First-principles data

Cl-passivated Si(001)-(2×1), reaction SiH4(g) + Cl* → SiH3* + HCl(g) (exchange with a surface group; the two bonds swap partners) at a surface Si atom, periodic surface cell, 2.36 nm² by ωB97M-V//r2SCAN+rVV10 (remark: not checked against measurements; includes a rearrangement after desorption; other bonds change too) -> desorption energy of the volatile product -0.06 eV